formula	space group	theory	density of electronic states g(E) within roughly 0.4 eV on either side of the Fermi level [states/eV per atom]
MoV2	I41/amd	r2SCAN+SOC	0.733